Relaxed structures from a DFT study of the gas-phase ligand exchange SnCl4 + Ga(CH3)3 → Sn(CH3)Cl3 + Ga(CH3)2Cl

They can include metastable forms and fragments. Learned potentials proposed many of the starting structures.

The products' complex (3 C, 4 Cl, 1 Ga, 9 H and 1 Sn atoms, singlet), relaxed in ωB97X-D3(BJ):
18
pbc="F F F"
Sn -1.814 -1.404 -0.298
Cl -3.454 -1.642 -1.938
Cl 0.235 -0.743 1.589
Cl -1.407 0.888 -0.83
Cl -3.107 -1.53 1.584
Ga 0.683 1.203 0.514
C 2.044 0.888 -0.853
H 3.036 0.782 -0.386
H 2.089 1.723 -1.569
H 1.831 -0.035 -1.411
C 0.204 2.72 1.64
H 0.969 2.879 2.415
H 0.118 3.644 1.048
H -0.757 2.529 2.14
C -0.352 -2.806 -0.846
H -0.757 -3.426 -1.655
H 0.54 -2.261 -1.179
H -0.101 -3.408 0.036
